AlH2I(ads) → AlH2(ads) + I(ads) on Al-terminated θ-phase CuAl2(001) was studied in r²SCAN+rVV10//rev-vdW-DF2 (remark: this method puts whole depositions too far uphill), where its Δ_rE for separately adsorbed species equals -0.12 eV.
Within rev-vdW-DF2, the reaction Ru(Me-amd)(CO)2* → Ru(Me-amd)(CO)* + CO* on Al-terminated RuAl(100) (Me-amd: N,N'-dimethylacetamidinate) (remark: this method puts whole depositions too far uphill) is found to have a Δ_rE for separately adsorbed species of 0.71 eV.
the reaction CH2NC(CH3)NC* → CHNC(CH3)NC* + H* on Ir(111) was studied in optB88-vdW//rev-vdW-DF2 (remark: not checked against measurements), where its Δ_rE for separately adsorbed species equals -0.10 eV.
Within RPBE//r²SCAN+rVV10, the reaction Zr(NMe2)4 → Zr(NMe2)3* + NMe2* (Zr(NMe2)4 = tetrakis(dimethylamido)zirconium) on Cu(111) (clean surface) (A = 0.88 nm² per cell) (remark: not checked against measurements) is found to have a reaction energy from the separated reactants to the adsorbed products, with the surface annealed of 1.49 eV.
Within r²SCAN+rVV10//rev-vdW-DF2, AlCl4* dissociation to AlCl3* + Cl* on the CoAl(110) surface exposing both Al and Co (remark: this method puts whole depositions too far uphill; a bond is so stretched that an adsorbate may be little more than its pieces; the slab's lower magnetic state isn't used) is found to have a Δ_rE for separately adsorbed species of 0.12 eV.
Within optB88-vdW//rev-vdW-DF2, AlF3* dissociation to AlF2* + F* on the RhAl(110) surface exposing both Al and Rh (remark: this method puts whole depositions too far uphill) is found to have a Δ_rE for separately adsorbed species of 0.59 eV.
Within rev-vdW-DF2, the reaction AlHI* → AlH* + I* on Al/Ir-terminated IrAl(110) (remark: this method puts whole depositions too far uphill; a bond is so stretched that an adsorbate may be little more than its pieces) is found to have a Δ_rE for separately adsorbed species of 0.19 eV.
Within r²SCAN+rVV10, the reaction H* + H* → H2(g) (recombinative desorption) at neighbouring atoms of two dimers in one row (Si-H and Si-H) on H-terminated Si0.75Ge0.25(001)-(2×1) at the in-plane lattice parameter of Si (−1.0% strain) (A = 2.36 nm² per surface cell) (remark: not checked against measurements; one random arrangement of the alloy) is found to have an energy change of reaction, final state = separated products of 2.34 eV, a surface reaction energy excluding product desorption of 2.30 eV and an energy of desorption of the gaseous product of 0.04 eV.
the reaction AlCpI2* → AlI2* + (Cp)* on Al-terminated Al3Ta(110) was studied in r²SCAN+rVV10//rev-vdW-DF2 (remark: this method puts whole depositions too far uphill), where its Δ_rE for separately adsorbed species equals 0.33 eV.
Within HSE06-D3(BJ)//r²SCAN+rVV10, the etch step (*N)2(*NH)SiF + CH2F2(g) → (*N)2SiF2 + *NH(CH2F) (CH2F2 breaking the Si-N back bond (to *NH)) on β-Si3N4(0001) with 6.0 NH2 and 6.0 NH per nm² (1.50 nm² cell) (remark: not checked against measurements; other bonds change too) is found to have a reaction energy with the separated reactants as the zero of energy of 1.85 eV and a product energy relative to the isolated reactants, at the most favourable site found of 2.02 eV.
Within rev-vdW-DF2//r²SCAN+rVV10, the reaction O-H* + MoO2Cl2 → O-MoO2Cl* + HCl at a full inhibitor layer of acetylacetone (enol) (bound by Hacac + OH* → C5H7O2* + H2O; 3.3 per nm²) on amorphous HfO2 with 6.7 OH per nm² (1.19 nm² cell) (remark: not checked against measurements; one patch of a glass that a learned potential made) is found to have a reaction energy with the products still adsorbed, referenced to the separated reactants of -0.03 eV and an energy of the separated products relative to the separated reactants of 0.32 eV.
the reaction BH2Br* → BH2* + Br* on W(110) was studied in r²SCAN+rVV10//rev-vdW-DF2 (remark: not checked against measurements), where its Δ_rE for separately adsorbed species equals -1.12 eV.